{"formula": "Ti(NH2)(HF)F* fragmentation step giving Ti(NH2)F* + HF* on a TiN(100) slab with an N/Ti mixed termination", "xc": "harmonic transition-state theory on optB88-vdW//rev-vdW-DF2", "remark": "the same calculation in rev-vdW-DF2 missed its lab check on barriers; freeing the products takes more than this barrier; a reactant or product has no intact minimum", "log₁₀ of the forward rate constant kf (s⁻¹) at 200 °C": 10.8, "log₁₀ of the forward rate constant kf (s⁻¹) at 300 °C": 11.2, "log₁₀ of the forward rate constant kf (s⁻¹) at 400 °C": 11.4}
{"formula": "wurtzite Al0.67Sc0.33N with 8.33% In on the cation sublattice", "case": "stress-free, one quasi-random Al28Sc16In4N48 cell", "xc": "r²SCAN", "remark": "the same calculation in r2SCAN+rVV10 missed its lab check", "high-frequency relative permittivity ε∞ perpendicular to c": 5.12, "εzz^∞ (z ∥ c)": 5.38}
{"formula": "CsCl-type RuSi(110) under a thin melt-quenched TiN layer", "case": "layer of 44 atoms per nm², mean of 2 samples, 96 Å² surface cell", "xc": "r²SCAN", "remark": "a learned potential made the layer", "mean Ru-Ti bond length between added atoms and substrate [Å]": 2.93, "mean Si-N bond length between added atoms and substrate [Å]": 1.90, "mean Si-Ti bond length between added atoms and substrate [Å]": 2.79}
{"formula": "Li2CuP", "sg": "P63/mmc", "case": "r2SCAN structure", "xc": "LAK + Boltzmann transport with a constant relaxation time", "remark": "the same calculation in r2SCAN missed its lab check on Hall coefficients for a constant mean free path; so anisotropic that a polycrystal's value can lie far from the mean", "low-field Hall coefficient R0 for H ∥ a at T = 295 K [×10⁻¹⁰ m³/C]": -40.7, "low-field ordinary RH (295 K, H ∥ c) [×10⁻¹⁰ m³/C]": 18.0, "direction-averaged initial slope dρ_H/dB of the ordinary Hall resistivity at 295 K (negative if electron-like) [×10⁻¹⁰ m³/C]": -21.1}
{"formula": "surface-chlorinated monoclinic HfO2(-111) (Cl coverage: 9.2 atoms/nm²)", "case": "ligand transfer Cl* + CH3COOH → CH3COO* + HCl, which hands CH3COO to a top Hf atom (originally bonded to 4 O and 3 Cl), 1.31 nm² cell", "xc": "ωB97M-V//r2SCAN+rVV10", "remark": "r2SCAN+rVV10 missed its lab check on barriers; a far lower form of the product probably exists; includes the strain of a crowded layer", "backward barrier from the adsorbed product state [eV]": 1.14}
{"formula": "gas-phase reaction Al(CH3CH(CH2)CH3)2Br → Al(CH3CH(CH2)CH3)Br + CH3CH(CH2)CH3", "xc": "a collision-limit estimate on r2SCAN-D4//PBE0-D3(BJ) with Lindemann falloff", "remark": "not checked against measurements", "log10 of the upper limit to the rate constant in s⁻¹ at 300 °C in 100 Pa of N2": -6.3}
{"formula": "amorphous SiO2 with 4.1 OH/nm²", "case": "reaction [C4H7O2]* + Ru(EtCp)2 → EtCp* + [C4H7O2]Ru(EtCp) (Ru(EtCp)2 = bis(ethylcyclopentadienyl)ruthenium) at a full inhibitor layer of butanoic acid (bound by nPrCOOH + OH* → C4H7O2* + H2O; 3.4 per nm²), 1.45 nm² cell, gas at 10 Pa", "xc": "transition-state theory on rev-vdW-DF2//r2SCAN+rVV10", "remark": "not checked against measurements; a higher saddle may lie on the way; from a constrained structure, not a true saddle; one patch of a glass that a learned potential made; the by-product is still bonded; the separated products may be too high; the slab has a lower form; with estimated vibrations", "log₁₀ of the net reaction rate per surface site (s⁻¹) at 150 °C, side reactions ignored": -42.6, "log₁₀ of the net reaction rate per surface site (s⁻¹) at 250 °C, side reactions ignored": -35.1, "log₁₀ of the net reaction rate per surface site (s⁻¹) at 350 °C, side reactions ignored": -29.9}
{"formula": "a free-standing (110) film of 8 cation layers cut from monoclinic (P21/c) ZrO2", "case": "with 1 × (O replaced by NH) on each face per 39 Å² cell", "xc": "r2SCAN on r2SCAN+rVV10 geometries", "remark": "not checked against measurements", "specific surface energy (mean of both faces, relative to the crystal and free NH3 and H2O at 0 K) [J/m2]": 2.00, "formation energy relative to bulk monoclinic P21/c and gas-phase NH3 and H2O at 0 K [meV per cation]": 602.3, "reaction energy ΔE per replacement of O with NH on the pristine film, consuming NH3 and releasing H2O (negative if favourable) [eV]": 1.230}